We ran r2SCAN on FrCr3S5 (space group C2/m) and found that its ΔEf is -1.15 eV/atom.
When La₂NiPdGe₄ (space group Amm2) is calculated with r2SCAN, the ΔEf is -0.84 eV/atom.
We ran r2SCAN on La₂Pd₃AgSi₄ (space group P4̄m2) and found that its ΔEf is -0.81 eV/atom.
When C7H8ClNO3S (space group Cc) is calculated with r²SCAN+rVV10, the ΔEf is -0.39 eV/atom.
We ran r2SCAN on BaMg₆Zn₆ (space group Immm) and found that its ΔEf is -0.13 eV/atom.
When LaPdAl₃ (space group I4mm) is calculated with r2SCAN, the ΔEf is -0.75 eV/atom.
We ran r²SCAN+U on SrMn₃Cr₄O₁₂ (space group Im3̄) and found that its ΔEf is -2.34 eV/atom.
When Y3AsP2 (space group P-3m1) is calculated with r2SCAN, the ΔEf is -1.85 eV/atom.
We ran r2SCAN on KTl₂NpF₈ (space group I4̄m2) and found that its ΔEf is -3.00 eV/atom.
When Mg₂AlGe (space group P2₁/m) is calculated with r2SCAN, the ΔEf is -0.09 eV/atom.
We ran r2SCAN on Li₂Tl₂ThS₄ (space group C2/m) and found that its ΔEf is -1.41 eV/atom.
When La2AgInS5 (space group Cmc21) is calculated with r2SCAN, the ΔEf is -1.62 eV/atom.
When Sc₃RuGaAl₂Ge₂ (space group Amm2) is calculated with r2SCAN, the ΔEf is -0.82 eV/atom.
When Pt₂AuIn (space group Cmmm) is calculated with r2SCAN, the ΔEf is -0.30 eV/atom.
When CrNpF₆ (space group R3̄) is calculated with r²SCAN+U, the ΔEf is -3.55 eV/atom.
When Ag6AlSn (space group P4/mmm) is calculated with r2SCAN, the ΔEf is 0.02 eV/atom.
In experiments on CuSeO4 (phase not stated), the formation enthalpy is -114.36 kcal/mol (298 K). When CuSeO₄ (space group C2/c) is calculated with r²SCAN+U, the ΔEf is -0.79 eV/atom.
When La₄ZnSn₃ (space group Pmm2) is calculated with r2SCAN, the ΔEf is -0.78 eV/atom.
When SrCuMnTe₃ (space group P2₁/m) is calculated with r²SCAN+rVV10, the ΔEf is -0.83 eV/atom.
When Au₈In₂Al₃ (space group Cmmm) is calculated with r2SCAN, the ΔEf is -0.24 eV/atom.
We ran r2SCAN on Ti₂InSn (space group P4/mmm) and found that its ΔEf is -0.27 eV/atom.
We ran r²SCAN+rVV10 on AuTeSe (space group P3m1) and found that its ΔEf is -0.03 eV/atom.
We ran r²SCAN+rVV10 on C₁₄H₁₂ClN₃OS (space group P1̄) and found that its ΔEf is -0.11 eV/atom.
We ran r²SCAN+U on MoP₂O₇ (space group P2₁/c) and found that its ΔEf is -2.34 eV/atom.